Simulation summary

compound  symmetry  case  theory  formation energy [eV/atom]  expt.
half-Heusler ThRhSb  -  -  optB86b-vdW  -1.0  -
LuBS3  No. 33  -  PBE  -1.1  -
Ni3(BO3)2  Pnnm  -  HSE06  -2.0  -
Bi25O24Cl27  Pm  -  r2SCAN+rVV10  -1.5  -
Co3Se4  C2/m  -  PBE  -0.3  Co0.75Se (alloy, γ): formation enthalpy = -71.4 kJ/mol (873 K result recalculated to 298 K with estimated heat capacity, isopiestic vapour pressure)
In2Te3  Cc  -  r2SCAN+rVV10  -0.4  In2Te3 (F-43m): formation enthalpy = -191.7 kJ/mol, or -0.3974 eV/atom
Y6Co6Ni16Zn  No. 225  -  r²SCAN  -0.3  -
BeBC  No. 164  -  PBE  0.1  -
Cs2Ag2HfTe4  No. 132  spin polarisation off  PBE  -0.8  -
ErMo2Si2C  No. 123  -  r²SCAN  -0.5  -
PdZn3  I4/mmm  -  r²SCAN  -0.4  -
NiPuCl6  No. 148  -  r2SCAN+U  -1.6  -